First-principles data

a-HfO2-coated a-InGaZnO4, mean line of the regular In atoms inside the amorphous InGaZnO4 in a stack
functional: HSE06 ΔSCF
remark: one small model of the interface
difference of the In 3d binding energy from that of gaseous InCl3 (the solid's counted from the valence band maximum of amorphous InGaZnO4, and the gas's from the vacuum level): -11.20 eV